DFT results

[r2SCAN+rVV10] one sodium atom on an unsupported 1T-HfS2 monolayer with two sulfur vacancies, one on each side, at the closest possible distance, at its deepest site (remark: the spin state depends on the k-mesh): Hirshfeld moment of Na = 0.00 μB, net spin moment = 1 μB
[r2SCAN+rVV10] one Na atom on defect-free freestanding single-layer 1T-ZrS2, where it lands (remark: the spin state depends on the k-mesh): Hirshfeld moment of Na = 0.00 μB, net spin moment = 1 μB